When Si-N bond scission by aqueous H3PO4 in Si(OH)3-NHSiF3 (a model cluster for Si3N4) (3 further explicit waters, etchant at 1 mol/L, an alternative to the lowest path found, associative path) is calculated with PBE0-D3(BJ)/SMD//B3LYP-D4 (remark: this method missed its lab check; ωB97M-V's Si-N barriers are far below those from measured etch rates), the overall free-energy barrier ΔG‡ (25 °C, largest climb from the reactants or any earlier minimum) is 59.3 kJ mol⁻¹.
When the aqueous cleavage of the Si-O bond of Si(CH3)3-OSi(OH)3 (a cluster model of a silylated oxide or low-k film) by NH3 (3 further explicit waters, etchant at 1 mol/L, direct path with no adduct) is calculated with PBE0-D3(BJ)/SMD//B3LYP-D4 (remark: this method missed its lab check), the overall free-energy barrier ΔG‡ (25 °C, largest climb from the reactants or any earlier minimum) is 107.6 kJ mol⁻¹ and the log10(k_Eyring/s⁻¹) per bond at 25 °C with 1 mol/L etchant is -6.1.
When Si–O bond cleavage in Si(OSiH3)(OH)2-OSiH3 (SiO2 cluster model) by HF with HCl in aqueous solution (3 further explicit waters, etchant at 1 mol/L, its parts already together, associative path) is calculated with LC-ωPBE-D3(BJ)/SMD//B3LYP-D4 (remark: this method missed its lab check), the overall free-energy barrier ΔG‡ (25 °C, largest climb from the reactants or any earlier minimum) is 64.2 kJ mol⁻¹ and the common logarithm of the transition-state theory (TST) rate per bond per second with 1 molar pre-associated etchant at 25 °C is 1.5.
When the aqueous cleavage of the Hf-O bond of Hf(OH)3-OZr(OH)3 (a cluster model of doped or mixed HfO2) by H3PO4 (3 further explicit waters, etchant at 1 mol/L, a path on which the metal first binds the new group) is calculated with PBE0-D3(BJ)/SMD//B3LYP-D4 (remark: this method missed its lab check; rough, as its top isn't a saddle; B3LYP-D4 and ωB97M-V disagree, so the saddle may be misplaced; the metal has fewer neighbors than in many solids, so may react far more easily than its film; the metal may hold too few waters; ωB97M-V's barriers on metals are below measured ones; forms with a further bridge, which can be much lower, were left out), the ΔG‡ at 25 °C (maximum rise in G from the reactants or any prior on- or off-path minimum) is 71.5 kJ mol⁻¹ and the log10(k_Eyring/s⁻¹) per bond at 25 °C with 1 mol/L etchant is 0.3.
We ran LC-ωPBE-D3(BJ)/SMD//B3LYP-D4 on the aqueous oxidation of the Ge-H bond of Ge(GeH3)F2-H (a cluster model of germanium) by H2O2 (3 further explicit waters, etchant at 1 mol/L, an alternative to the lowest path found, one-step oxidation) (remark: this method missed its lab check; a closed shell was kept, though an open one is lower; ωB97M-V's barriers for Ge and SiGe are far above those from measured etch rates) and found that its overall free-energy barrier ΔG‡ (25 °C, largest climb from the reactants or any earlier minimum) is 203.8 kJ mol⁻¹.
We ran DLPNO-CCSD(T)/CBS//B3LYP-D4 plus ωB97M-V/SMD solvation on HF attack on a GeH2(SiH3)-SiH3 cluster representing SiGe with Ge–Si bond rupture in aqueous medium (3 further explicit waters, etchant at 1 mol/L, direct path with no adduct) (remark: this method missed its lab check; ωB97M-V's barriers for Ge and SiGe are far above those from measured etch rates) and found that its overall free-energy barrier ΔG‡ (25 °C, largest climb from the reactants or any earlier minimum) is 192.5 kJ mol⁻¹ and its log10(k_Eyring/s⁻¹) per bond at 25 °C with 1 mol/L etchant is -20.9.
When the aqueous In(OH)2(H2O)-NH2 + OH⁻ reaction (In–N cleavage, InN cluster model) (3 further explicit waters, etchant at 1 mol/L, hydrolysis) is calculated with PBE0-D3(BJ)/SMD//B3LYP-D4 (remark: this method missed its lab check; the metal has fewer neighbors than in many solids, so may react far more easily than its film; the metal may hold too few waters; ωB97M-V's barriers on metals are below measured ones), the overall free-energy barrier ΔG‡ (25 °C, largest climb from the reactants or any earlier minimum) is 24.9 kJ mol⁻¹ and the log10(k_Eyring/s⁻¹) per bond at 25 °C with 1 mol/L etchant is 8.4.
We ran r2SCAN-D4/SMD//B3LYP-D4 on the aqueous cleavage of the Si-Si bond of SiH2(OH)-SiH2OH (a cluster model of silicon) by HF (3 further explicit waters, etchant at 1 mol/L, associative path) (remark: this method missed its lab check) and found that its overall free-energy barrier ΔG‡ (25 °C, largest climb from the reactants or any earlier minimum) is 74.7 kJ mol⁻¹ and its log10(k_Eyring/s⁻¹) per bond at 25 °C with 1 mol/L etchant is -0.3.
When the aqueous cleavage of the Si-Si bond of SiF-Si at a corner of a ten-atom cage cut from silicon and capped with H, as on a (111) face (a cluster model of silicon) by water (3 further explicit waters, in pure water, associative path) is calculated with PBE0-D3(BJ)/SMD//B3LYP-D4 (remark: this method missed its lab check; a lower path may exist), the overall free-energy barrier ΔG‡ (25 °C, largest climb from the reactants or any earlier minimum) is 105.7 kJ mol⁻¹ and the per-bond log10 TST rate (rate in s⁻¹) in water alone at T = 25 °C is -5.7.
We ran r2SCAN-D4/SMD//B3LYP-D4 on water-induced Si–F bond rupture facilitated by HF in Si(OSiH3)(OH)2–F (a cluster mimicking fluorinated SiO2) under aqueous conditions (3 further explicit waters, etchant at 1 mol/L, an alternative to the lowest path found, associative path) (remark: this method missed its lab check) and found that its overall free-energy barrier ΔG‡ (25 °C, largest climb from the reactants or any earlier minimum) is 73.7 kJ mol⁻¹.
When the acid-hydrolytic rupture of the Si–N linkage of Si(NHSiH3)2(NH2)-NHSiH3 (a molecular model of silicon nitride) by H3O⁺ in aqueous media (3 further explicit waters, etchant at 1 mol/L, associative path) is calculated with r2SCAN-D4/SMD//B3LYP-D4 (remark: this method missed its lab check; ωB97M-V's Si-N barriers are far below those from measured etch rates), the overall free-energy barrier ΔG‡ (25 °C, largest climb from the reactants or any earlier minimum) is 34.6 kJ mol⁻¹ and the log10(k_Eyring/s⁻¹) per bond at 25 °C with 1 mol/L etchant is 6.7.
When the aqueous cleavage of the Si-O bond of Si(OH)3-OAs(OH)2 (a cluster model of arsenic-doped oxide) by HF with H3O⁺ (3 further explicit waters, etchant at 1 mol/L, its parts already together, associative path) is calculated with PBE0-D3(BJ)/SMD//B3LYP-D4 (remark: this method missed its lab check), the overall free-energy barrier ΔG‡ (25 °C, largest climb from the reactants or any earlier minimum) is 52.6 kJ mol⁻¹ and the common logarithm of the transition-state theory (TST) rate per bond per second with 1 molar pre-associated etchant at 25 °C is 3.6.